We ran r2SCAN meta-GGA on W2PrCsO8 (C2/c) (remark: 4f levels left out) and found that its energy above hull is 0.0 meV/atom, its density is 7.32 g/cm³ and its formation energy with spin-orbit coupling is -2.714 eV/atom.
We ran r2SCAN meta-GGA on Rh2RuZrB (P4/mmm) and found that its shear modulus is 119 GPa, its Young's modulus is 307 GPa, its Poisson ratio is 0.29, its density is 9.81 g/cm³, its hydrostatic bulk modulus is 242 GPa and its universal anisotropy index is 0.43.